{"compound": "uranous-uranic oxide", "space_group": "Cmmm", "system": "+2.25% biaxial strain parallel to (010)", "method": "hybrid DFT (HSE06)", "net magnetic moment μ [μ_B/atom]": 0.18}
{"compound": "intermetallic CoPd4", "space_group": "I4/mmm", "system": "spin spiral with a rotation angle of 120°", "method": "DFT-PBEsol", "net magnetic moment μ [μ_B/atom]": 0.00}